## a-InGaZnO₄ at a low density of 5.24 g/cm³, In atom (neighbours O at 2.02, 2.08, 2.12 and 2.15 Å; nearest metal Zn at 3.28 Å; 6.05 Å from the defect) at an O vacancy (charge +1; the missing O was bonded to 1 In, 1 Ga and 1 Zn; nearest metals In at 1.8 Å, Zn at 2.1 Å, Ga at 2.8 Å, In at 3.0 Å and Ga at 3.3 Å)
DFT-r2SCAN results
remark: a learned potential made the glass; this form is never the stable one in HSE06
Ns↑ − Ns↓ in the atom's PAW sphere: 0.001 electrons
on-site p spin magnetisation within the PAW radius: 0.000 electrons
nd↑ − nd↓ in the atom's PAW sphere: 0.000 electrons